Computed values

crystal	space group	functional	absorption cross section per unit volume of a small sphere in water from 400 to 700 nm [μm²/μm³]	absorption cross section per unit volume of a small sphere in water from 700 to 1350 nm [μm²/μm³]
tetragonal Pt1 Rh2 Ru1	I-4m2	DFT-r2SCAN	6.4	1.5
monoclinic Ag2 Bi1 Sb1 Te4	P2/m	r²SCAN+rVV10	5.6	0.91
ScPtP	P-6m2	DFT-r2SCAN	14	7.8
orthorhombic Al1 Cu6 Ga1	Pmm2	DFT-r2SCAN	27	1.4